Calculated properties

1. AgCr2F7 [Imma]: r2SCAN net spin moment 0.00 μ_B/atom
2. SnAlMgNa3O6(10-1) surface [C2, No. 5]: r2SCAN surface energy σ 0.87 J/m²
3. InMg2KO4(001) surface [P2/m, No. 10]: band alignment in G0W0 (on r2SCAN's bands) (remark: about 3.5 eV more on a face of like energy) ionisation potential of the most stable crystal face from one-shot GW 2.55 eV, EA (G0W0) -2.57 eV
4. Ni3MgLi2O8 [P4332, No. 212]: HSE06 theoretical smallest direct gap 3.14 eV
5. In2MgSe2S2 [R-3m, No. 166]: r2SCAN+rVV10 heat of formation -0.99 eV atom⁻¹
6. AuSi7P16O56 [P-1, No. 2]: r2SCAN (remark: the magnetic order is undecided) maximum local magnetic moment 0.39 μB
7. HgPdMo3Ta(001) surface [P2/m, No. 10], slab: large: RPBE ΔE_H (RPBE) 0.31 eV, ΔE_ads(CO) at the RPBE level -0.37 eV, RPBE-calculated ΔE_ads(H) − ΔE_ads(CO) 0.68 eV
8. CdMg2Te3(110) surface [Cmc21, No. 36]: r2SCAN+rVV10 ionization potential (IP) 6.05 eV